{"formula": "GeS", "case": "sheet, on the lattice of GeSe", "xc": "PBE", "ionization potential (IP) [eV]": 5.3}